## Ge2O12SiSn3 in P2, #3
DFT-PBE results
enthalpy of mixing ΔH_mix from the P2 end members SnSiO4 and SnGeO4: 5.812 meV per atom

## B4FeNi3 in Pm, #6, neutral point defect O_i, 32-atom supercell, referenced to the pure elements
DFT (r2SCAN) results
remark: doubtful: it includes the strain energy of another functional's geometry
energy of formation: 2.82 eV